First-principles data

ZnI₂(ads) on Cu(111) was studied in rev-vdW-DF2 (remark: an adsorbate has partly split; close to its periodic image, so may depend on the cell's size; some starts fell apart, so it may be short-lived), where its shortest Zn–Cu bond length between adsorbate and surface equals 2.45 Å, its shortest I–Cu bond length between adsorbate and surface equals 2.70 Å and its maximum Zn-I bond length within the adsorbate equals 3.12 Å.